Simulation summary

Task: estimate the RPBE ΔSCF on r²SCAN+rVV10 geometries result for a surface Ru atom (bonded to 9 Ru, and to N of the adsorbate; 0.1 Å above the adsorbate-free surface's top heavy atom; one of 4 alike) beside reacted Ta(NMe2)5 (split into C8H24N4Ta (on Ru) and C2H6N (on Ru)) on bare (0001)-oriented ruthenium surface (θ = 0.99 nm⁻²) (remark: its lab check passed, but had no case like this; other products may be lower).
Answer: Fermi-referenced Ru 3d5/2 XPS binding energy calibrated to a single measured peak 279.82 eV and Ru 3d5/2 BE shift from the substrate signal -0.18 eV